[HSE06 ΔSCF] m-phase HfO2(001) on an amorphous SiO2 layer, O atom (bonded to 2 Si at 1.64 to 1.65 Å and 1 Hf at 2.48 Å; 1.7 Å from the defect's centre; 0.7 Å into the amorphous SiO2 from the interface) at an O vacancy (charge +2; 0.2 Å into the monoclinic HfO2 from the interface) in a stack (remark: atoms' shifts narrowly missed their lab check; one small model of the interface; includes a wider rearrangement of the stack; atoms move off their sites; the defect has rebonded away from its first site; not converged with the cell's size; includes this model's interface dipole): O 1s binding energy shift with respect to the average peak position within the monoclinic HfO2 without the defect = 2.31 eV
[r2SCAN ΔSCF on r2SCAN+rVV10 geometries] clean (110) surface of molybdenum, O atom (in Cl3MoO; bonded to Mo) of the adsorbed product of the step MoOCl4 → MoOCl3* + Cl*, coverage 0.89 per nm² (remark: not checked against measurements; the product may have lower forms): O 1s binding energy plus the adsorbate-free surface's work function minus the 1s binding energy of O bonded to Mo in gaseous MoOCl4 = -4.97 eV, initial-state contribution to the oxygen 1s chemical shift from oxygen bonded to molybdenum in MoOCl4 vapour, corrected by adding the adsorbate-free substrate's work function = -2.18 eV, final-state contribution to the O 1s core-level shift relative to O bonded to Mo in gas-phase MoOCl4, with the work function of the adsorbate-free surface added = -2.79 eV
[r2SCAN ΔSCF on HSE06 geometries] Si4O5N2 on (001)-oriented Si, O atom (bonded to 2 Si at 1.59 to 1.63 Å with an angle of 154°; 2.6 Å from the defect's centre; 0.4 Å into the amorphous Si4O5N2 from the interface) at interstitial H (charge +1; 1.0 Å into the Si from the interface) in a stack (remark: atoms' shifts narrowly missed their lab check; one small model of the interface): O 1s core-level shift relative to the same atom in the defect-free structure = 0.89 eV
[HSE06 ΔSCF] Al2O3/SiO2 on Si(001), O atom (bonded to 3 Al at 1.79 to 1.95 Å; 4.5 Å into the amorphous Al2O3 from the SiO2/Al2O3 interface nearest the channel's lower face) in a stack (remark: atoms' shifts narrowly missed their lab check; one small model of the interface; includes this model's interface dipole): O 1s binding energy minus its mean inside the amorphous SiO2 on the top side of the channel = -0.45 eV
[PBEsol ΔSCF on r2SCAN geometries] zinc-blende InP in F-43m, O on P's site next to interstitial H, charge +2, atom: O with 1 H at 0.98 Å and 2 In at 2.29 Å, part of the defect (remark: such values missed their lab check; one k-point can split like atoms by about 0.3 eV): ΔE_B(O 1s) relative to O_P (q = +1) = 1.28 eV
[PBEsol ΔSCF on HSE06 geometries] amorphous ZrO2/amorphous Al2O3 heterostructure, O atom (bonded to 3 Al at 1.73 to 1.90 Å; 2.2 Å from the defect's centre; 2.0 Å into the amorphous Al2O3 from the interface) at interstitial H (charge -1; 2.0 Å into the amorphous Al2O3 from the interface) in a stack (remark: atoms' shifts narrowly missed their lab check; one small model of the interface; includes a wider rearrangement of the stack; includes this model's interface dipole): ΔBE(O 1s) vs. the interior mean of defect-free amorphous ZrO2 = 0.49 eV, O 1s core-level shift in the initial-state approximation, relative to the average for atoms inside the amorphous ZrO2 in the absence of the defect = -0.62 eV, screening contribution to the O 1s binding-energy shift with respect to the average inside the a-ZrO2 without the defect = 1.11 eV
[PBEsol ΔSCF on HSE06 geometries] non-crystalline Al2O3 on the (-201) plane of beta-phase Ga2O3, O atom (bonded to 3 Al at 1.75 to 1.85 Å; 1.1 Å into the amorphous Al2O3 from the interface) in a stack (remark: atoms' shifts narrowly missed their lab check; one small model of the interface; the glass has partly ordered; includes this model's interface dipole): ΔBE of O 1s (reference: mean line inside β-Ga2O3) = 0.78 eV, initial-state part of the O 1s shift (relative to the mean line inside the β-Ga2O3) = -0.25 eV, final-state (screening) part of the O 1s shift (relative to the mean line inside the β-Ga2O3) = 1.03 eV
[PBEsol ΔSCF on r2SCAN+rVV10 geometries] InGaZnO4 (amorphous, 6.9 surface OH per nm²), O atom (in H3OSi; bonded to H and Si; accepting an H bond from O, donating an H bond to O) of the adsorbed product of the step O-SiH3* + H2O → O-SiH2(OH)* + H2 (earlier: SiH3(NiPr2) binds at O-H and loses NiPr2 as HNiPr2), coverage 0.86 per nm² (remark: not checked against measurements; one small patch, and a learned potential made the glass; the surface is metastable, as it has a lower form; the product may have lower forms): ΔE_B(O 1s) relative to O bound to 2 H in H2O(g) = -3.40 eV
[r2SCAN ΔSCF] Ga2O3 (amorphous), O atom (neighbours Ga at 1.85 Å (which has 4 O), Ga at 1.86 Å (4 O), Ga at 1.88 Å (4 O)), defect-free, quenched sample 2 (remark: not checked against measurements; a learned potential made the glass): E_B(O 1s) − ⟨E_B(O 1s, defect-free film)⟩ = 0.37 eV
[PBEsol ΔSCF on r2SCAN+rVV10 geometries] hydroxylated α-cristobalite SiO2(101) (single silanols, 4.9 OH/nm²), O atom (in C2H5Cl2HfO2; bonded to H, C and Hf) of the adsorbed product of the step O-HfCl3* + glycol → O-HfCl2(OCH2CH2OH)* + HCl (earlier: HfCl4 binds at O-H and loses Cl as HCl), coverage 0.61 per nm² (remark: not checked against measurements; the product may have lower forms): core-level O 1s binding-energy shift (relative to O bonded to H and C in gaseous glycol, the mean over its unlike such atoms) = 1.27 eV
[PBEsol ΔSCF on r2SCAN geometries] alpha-Al2O3 in R-3c, La on Al's site, charge 0, atom: O with 3 Al at 1.83 to 1.94 Å and 1 La at 2.48 Å, 2.5 Å from the defect (remark: such values missed their lab check): O 1s core-level binding energy shift from the defect-free crystal = -0.56 eV
[r2SCAN ΔSCF on HSE06 geometries] HfO2 on Si(001), O atom (bonded to 3 Hf at 2.03 to 2.16 Å; 7.2 Å into the amorphous HfO2 from the interface) in a stack (remark: atoms' shifts narrowly missed their lab check; one small model of the interface): O 1s CLS vs. mean BE inside a-HfO2 = -0.22 eV
[r2SCAN ΔSCF on HSE06 geometries] SiO2 on the polar faces of 4H-SiC, O atom (bonded to 1 Si at 1.53 Å; 0.0 Å from the defect's centre; 3.4 Å into the amorphous SiO2 from the interface at the Si face (0001) of 4H-SiC) at an O dangling bond (backed by one Si) (charge -1; 3.4 Å into the amorphous SiO2 from the interface at the Si face (0001) of 4H-SiC) in a stack (remark: atoms' shifts narrowly missed their lab check; one small model of the interface): O 1s core-level shift relative to the same atom in the defect-free structure = -4.77 eV
[r2SCAN ΔSCF on r2SCAN+rVV10 geometries] ZrO2(-111) (monoclinic, hydroxylated, bridging OH at 4.5 nm⁻²), O atom (bonded to H and C, and to Zr of the surface; donating an H bond to O) of intact adsorbed hexafluoroacetylacetone (enol), coverage 0.75 per nm² (remark: not checked against measurements; at best metastable, as a reacted form is lower; a bond of the surface opens): core-level O 1s binding-energy shift (relative to O bonded to H and C in gaseous Hhfac) = -2.33 eV, initial-state part of the O 1s shift (relative to O bonded to H and C in gaseous Hhfac) = -1.04 eV, final-state (screening) part of the O 1s shift (relative to O bonded to H and C in gaseous Hhfac) = -1.29 eV
[RPBE ΔSCF on r2SCAN+rVV10 geometries] bare (100) face of TiN, O atom (bonded to Mo, and to Ti of the surface; one of 2 alike) of intact adsorbed MoO2Cl2, coverage 0.86 per nm² (remark: not checked against measurements): O 1s binding energy plus the adsorbate-free surface's work function minus the 1s binding energy of O bonded to Mo in gaseous MoO2Cl2 = -5.77 eV
[r2SCAN ΔSCF] amorphous oxide with a metal composition of In:Ga:Zn = 1:3:6, O atom (of a hydroxyl; neighbours Zn at 1.98 Å (which has 4 O), In at 2.13 Å (5 O); H at 0.970 Å; 0.97 Å from the defect) at an O vacancy holding two H (charge +2; as one H on metal and a hydroxyl; the missing O was bonded to 1 Ga and 3 Zn; nearest metals Ga at 1.8 Å, Zn at 2.1 Å, Zn at 2.3 Å, Zn at 2.8 Å and Zn at 3.3 Å) (remark: a learned potential made the glass; the structure isn't a minimum in HSE06; without the cell's charged background, about 0.2 eV higher per unit of positive charge): E_B(O 1s) − ⟨E_B(O 1s, defect-free film)⟩ = 1.16 eV
[PBEsol ΔSCF on r2SCAN geometries] diamond cubic Si in Fd-3m, (N_{Si} + O_{i}) complex, charge +1, atom: O with 2 Si at 1.61 to 1.65 Å, part of the defect (remark: such values missed their lab check; one k-point can split like atoms by about 0.3 eV): O 1s core-level shift with respect to the oxygen interstitial in the 0 charge state = 0.63 eV
[r2SCAN ΔSCF on HSE06 geometries] amorphous Al2O3/amorphous InGa3Zn2O8 heterostructure, O atom (bonded to 1 H at 0.96 Å, 1 Ga at 1.95 Å and 1 Zn at 2.06 Å; bonded to the added H; 1.6 Å into the amorphous InGa3Zn2O8 from the interface) at an O vacancy with added 2 H (charge +2; 0.9 Å into the amorphous InGa3Zn2O8 from the interface) in a stack (remark: atoms' shifts narrowly missed their lab check; one small model of the interface; includes a wider rearrangement of the stack): O 1s core-level shift relative to the same atom in the defect-free structure = 1.94 eV
[PBEsol ΔSCF on HSE06+D3(BJ) geometries] amorphous HfO2 on single-layer MoS2, O atom (bonded to 3 Hf at 2.05 to 2.29 Å; 6.2 Å into the amorphous HfO2 from the interface) in a stack (remark: atoms' shifts narrowly missed their lab check; one small model of the interface): O 1s CLS vs. mean BE inside a-HfO2 = -0.30 eV, O 1s BE shift due to initial-state effects, relative to the average BE inside the a-HfO2 layer = -0.18 eV, final-state term of ΔE_B(O 1s) relative to the mean line inside the a-HfO2 = -0.12 eV
[LAK ΔSCF on r2SCAN geometries] W(110)–monoclinic HfO2(010)–W(110) junction with O added at an areal density of 5.6 nm⁻², O atom (bonded to 2 Hf at 1.99 Å with an angle of 109°; 2.0 Å from the defect's centre; 1.8 Å into the monoclinic HfO2(010) from the electrode's outer plane) at a W vacancy (in the electrode's outer plane) in a stack (remark: atoms' shifts narrowly missed their lab check; one small model of the interface; the shift's zero is unsure by a few tenths of an eV): O 1s CLS vs. the average BE 3–5.5 Å from the metal in defect-free m-HfO2(010) = -0.79 eV
[HSE06 ΔSCF on r2SCAN geometries] amorphous oxide with a metal composition of In:Ga:Zn = 10:1:1, O atom (neighbours In at 2.17 Å (which has 5 O), In at 2.18 Å (7 O), In at 2.23 Å (5 O), In at 2.32 Å (6 O); 2.79 Å from the defect) at an O vacancy holding one H (charge +1; as H on metal; the missing O was bonded to 3 In; nearest metals In at 2.1 Å, In at 2.2 Å, In at 2.3 Å, In at 3.5 Å and In at 3.8 Å) (remark: not checked against measurements; a learned potential made the glass; without the cell's charged background, about 0.2 eV higher per unit of positive charge): E_B(O 1s) − ⟨E_B(O 1s, defect-free film)⟩ = 0.16 eV
[r2SCAN ΔSCF] amorphous oxide with a metal composition of In:Ga:Zn = 5:1:3, O atom (of a hydroxyl; neighbours Zn at 2.01 Å (which has 4 O), In at 2.17 Å (5 O), In at 2.30 Å (6 O); H at 1.002 Å; 1.0 Å from the defect) at interstitial H (charge +1; as a hydroxyl; nearest metals Zn at 2.2 Å, Ga at 2.5 Å, In at 2.7 Å, In at 2.7 Å and In at 2.7 Å) (remark: a learned potential made the glass; the structure isn't a minimum in HSE06; without the cell's charged background, about 0.2 eV higher per unit of positive charge): E_B(O 1s) − ⟨E_B(O 1s, defect-free film)⟩ = 1.45 eV
[HSE06 ΔSCF on r2SCAN geometries] amorphous In-Ga-Zn oxide (In:Ga:Zn = 2:2:1), O atom (neighbours Zn at 1.91 Å (which has 4 O), Ga at 1.95 Å (6 O), Ga at 1.97 Å (4 O); 2.42 Å from the defect) at interstitial H (charge -1; as H on metal; nearest metals In at 1.8 Å, Ga at 1.9 Å, Zn at 3.3 Å, In at 3.4 Å and In at 3.4 Å) (remark: not checked against measurements; a learned potential made the glass; usually not the lowest form at this charge; includes a lasting rearrangement of the glass; without the cell's charged background, about 0.2 eV higher per unit of positive charge): E_B(O 1s) − ⟨E_B(O 1s, defect-free film)⟩ = -0.57 eV
[LAK ΔSCF on r2SCAN geometries] monoclinic HfO2(010) slab contacted on both sides by TiN(001), with a surplus of 7.5 O atoms nm⁻², O atom (bonded to 1 Ti at 1.96 Å and 2 Hf at 2.14 to 2.17 Å; 2.8 Å from the defect's centre; 1.9 Å into the monoclinic HfO2(010) from the electrode's outer plane) at an N vacancy (in the electrode's outer plane) in a stack (remark: atoms' shifts narrowly missed their lab check; one small model of the interface; includes a wider rearrangement of the stack; atoms move off their sites; the shift's zero is unsure by a few tenths of an eV): O 1s CLS vs. the average BE 3–5.5 Å from the metal in defect-free m-HfO2(010) = 0.02 eV
[RPBE ΔSCF on r2SCAN+rVV10 geometries] clean (111) surface of iridium, O atom (bonded to H, and to 2 Ir of the surface) of intact adsorbed OH, coverage 0.98 per nm² (remark: not checked against measurements): XPS chemical shift of O 1s vs. O bonded to 2 H in H2O(g) (adsorbate-free surface work function added) = -3.79 eV
[PBEsol ΔSCF on r2SCAN geometries] HfZrO4 in Pc, Ti_{Hf}, polar orthorhombic phase, Hf and Zr in alternate (001) planes, charge 0, atom: O with 1 Hf at 2.08 Å, 2 Zr at 2.09 to 2.21 Å and 1 Ti at 2.41 Å, 2.4 Å from the defect (remark: such values missed their lab check): O 1s core-level shift relative to the same site in the perfect crystal = -0.32 eV, O 1s XPS chemical shift vs. the mean of all oxygen sites in the defect-free crystal = -0.09 eV
[HSE06 ΔSCF] model 2 of the SiO2/Si(001) interface, O atom (bonded to 2 Si at 1.61 to 1.62 Å with an angle of 170°; 2.3 Å from the defect's centre; 2.1 Å into the amorphous SiO2 from the interface) at an O vacancy (charge 0; 0.2 Å into the amorphous SiO2 from the interface) in a stack (remark: atoms' shifts narrowly missed their lab check; one small model of the interface): O 1s core-level shift relative to the same atom in the defect-free structure = -0.27 eV
[r2SCAN ΔSCF on HSE06 geometries] Hf0.5Zr0.5O2/SiO2 on Si(001), O atom (bonded to 2 Si at 1.64 to 1.65 Å with an angle of 167°; 2.6 Å into the amorphous SiO2 from the Si/SiO2 interface at the channel's lower face) in a stack (remark: atoms' shifts narrowly missed their lab check; one small model of the interface): O 1s binding energy minus its mean inside the amorphous SiO2 on the top side of the channel = 0.18 eV
[LAK ΔSCF on r2SCAN geometries] amorphous In-Ga-Zn oxide (In:Ga:Zn = 1:1:4), O atom (neighbours Zn at 1.98 Å (which has 4 O), Zn at 1.99 Å (4 O), In at 2.19 Å (5 O), In at 2.40 Å (6 O); 2.53 Å from the defect) at interstitial H (charge -1; as H on metal; nearest metals In at 1.8 Å, In at 2.0 Å, Zn at 3.0 Å, Zn at 3.0 Å and Zn at 3.2 Å) (remark: not checked against measurements; a learned potential made the glass; usually not the lowest form at this charge; includes a lasting rearrangement of the glass; without the cell's charged background, about 0.2 eV higher per unit of positive charge): E_B(O 1s) − ⟨E_B(O 1s, defect-free film)⟩ = -0.76 eV
[HSE06 ΔSCF on r2SCAN+rVV10 geometries] Ge(100)-(2×1), with one H on each dimer atom, O atom (in ClMoO2; bonded to Mo; one of 2 alike) of the adsorbed product of the step Ge-H* + MoO2Cl2 → Ge-MoO2Cl* + HCl, coverage 0.78 per nm² (remark: not checked against measurements; the product may have lower forms; less sure, as electrons probably drifted into a level that the hole pulls down): O 1s binding energy shift relative to O bonded to Mo in gas-phase MoO2Cl2 = -3.38 eV
[HSE06 ΔSCF on r2SCAN geometries] amorphous In-Ga mixed oxide with a molar In-to-Ga ratio of 3:1, O atom (neighbours Ga at 1.86 Å (which has 4 O), In at 2.09 Å (6 O), In at 2.15 Å (6 O); 3.41 Å from the defect) at an O vacancy (charge +2; the missing O was bonded to 3 In and 1 Ga; nearest metals In at 2.4 Å, In at 2.4 Å, In at 2.7 Å, Ga at 3.0 Å and Ga at 3.5 Å) (remark: not checked against measurements; a learned potential made the glass; includes a lasting rearrangement of the glass; without the cell's charged background, about 0.2 eV higher per unit of positive charge): E_B(O 1s) − ⟨E_B(O 1s, defect-free film)⟩ = -0.07 eV
[r2SCAN ΔSCF] amorphous In-Ga-Zn oxide (In:Ga:Zn = 1:2:1), hydroxyl's O at interstitial H (charge -1; with two electrons trapped on metals) (remark: a learned potential made the glass; without the cell's charged background, about 0.2 eV higher per unit of positive charge; some sites may ionize in a larger cell; most sites include a lasting rearrangement of the glass; most sites are probably less stable than at charge +1): O 1s core-level shift (CLS) averaged over 16 sites and referenced to the mean O binding energy in the defect-free film = 0.99 eV, lowest O 1s core-level shift among 16 sites, relative to the mean O 1s binding energy of the defect-free film = -0.06 eV, XPS binding-energy shift of O 1s from the oxygen average in the defect-free film (highest value among 16 sites) = 1.95 eV, average O 1s BE shift for the 3 sites with 1 Ga and 1 Zn nearest neighbors (vs. the O mean in the defect-free film) = 0.93 eV, average O 1s BE shift for the 5 sites with 1 In and 1 Ga nearest neighbors (vs. the O mean in the defect-free film) = 0.77 eV